Simulation summary

| crystal | case | method | remark | initial-state Bader charge of F (no core hole) [e] | final-state Bader charge of F, including the core-hole charge [e] | Bader electron gain ΔN of the adsorbate in response to core ionization (overestimates the transferred charge) |
|---|---|---|---|---|---|---|
| fluorinated monoclinic HfO2(001) surface with 7.6 bridging F atoms per nm² | F atom (bonded to C; one of 2 alike) of intact adsorbed CHF3, coverage 0.95 per nm² | r2SCAN on r2SCAN+rVV10 geometries | one of several forms of this termination; the surface is metastable, as it has a lower form | -0.66 | 0.09 | 0.07 |